DFT results

Formula; Symmetry; System; experiment; Method; Remark; Formation energy per atom [eV per atom]
ReMo₃S₈; Pmm2; -; -; PBE+D3(BJ); -; -0.87
Al₂PSb; R3m; -; -; PET-MAD-S 1.6 (machine-learned potential); -; -0.40
Ga₃InSe₂S₂; P3m1; -; -; DFT (LDA); -; -0.61
rock-salt LuSe; Fm-3m; -; -; PET-OMat-S (machine-learned potential); -; -1.58
Nb₃N₅; Cmcm; -; -; DFT (PBEsol); -; -1.01
AlScIn₄N₆; P3m1; -; -; PET-MAD-S 1.6 (machine-learned potential); -; -0.61
Ga₅AlN₆; P31m; -; -; MACE-MPA-0+D3(BJ) (machine-learned potential); -; -0.79
ZrSi₂N₄; Imma; -; -; DFT (PBE); doubtful: it includes the strain energy of another functional's geometry; -0.79
Au₄NaK; P6₃mc; -; -; DFT (PBE); -; -0.32
W₃TaGe₄Si₄; Cm; -; -; DFT (LDA); doubtful: it includes the strain energy of another functional's geometry; -0.26
rhombohedral WS₂; -; -; WS2 (P63/mmc): formation enthalpy -62 kcal/mol (298 K); PBE+D3(BJ); -; -0.95
AlRu₂Ti; P4/mmm; -; -; DFT (r2SCAN); -; -0.83
GaAl₄In₃As₈; Amm2; -; -; DFT (PBEsol); doubtful: it includes the strain energy of another functional's geometry; -0.31
Ag₃Ca₃AsP₂; P-62c; -; -; DFT (PBE); doubtful: it includes the strain energy of another functional's geometry; -0.76
In4SbAs2P; P-42m; -; -; DFT (PBE); -; -0.20
In₅Al₃O₁₂; P1; -; -; DFT (PBE); -; -2.03
WHfO₄; Pc; -; -; DFT (r2SCAN); doubtful: it includes the strain energy of another functional's geometry; -2.78
SiC3O8; C2; -; -; DFT (r2SCAN); -; -1.41
Ta₂Ti₂ZrN₅; Immm; -; -; AM05; -; -1.72
GeBiSbTe₄; R3m; nanosheet, layer count 1; -; DFT (LDA); -; -0.07
Al₂GaInO₆; R3; -; -; DFT (PBEsol); doubtful: it includes the strain energy of another functional's geometry; -2.39
Bi3Fe3S8; R-3m; -; -; DFT (PBE); -; -0.19
Ge₃Si₃N₈; Pm; -; -; DFT (r2SCAN); doubtful; -0.74
ellisite (Tl₃AsS₃); R3m; -; -; DFT (PBE); -; -0.32